## VRuIr2O8 (space group #71)
DFT-r2SCAN results
avg. distance from V to its 6 NNs: 1.938 angstrom

## Zr4VWN6 (space group #12)
DFT-r2SCAN results
remark: not the ground state
avg. distance from V to its 6 NNs: 2.217 angstrom
avg. distance from W to its 6 NNs: 2.264 angstrom